According to r2SCAN meta-GGA, SrBiO₃ (C2/m) has an elastic constant (C11) of 198 GPa, an elastic constant (C12) of 63.7 GPa, an elastic constant (C13) of 100 GPa, an elastic constant (C22) of 190 GPa, an elastic constant (C23) of 94.8 GPa and an elastic constant (C33) of 201 GPa.